Calculated properties

Pt-for-Mo substitution in amorphous MoN, mean value over the sites sampled; PBEsol on r2SCAN geometries (remark: not checked against measurements; a learned potential made the glass; sites were chosen for an easy hop of the host's atom); migration barrier into a neighboring Mo vacancy: 0.67 eV